Computed values

LDA gives NaCl-type ScSe ((110)-plane biaxial strain: +1.5%) (remark: without LO-TO splitting) a highest optical phonon frequency at Γ of 257 cm-1.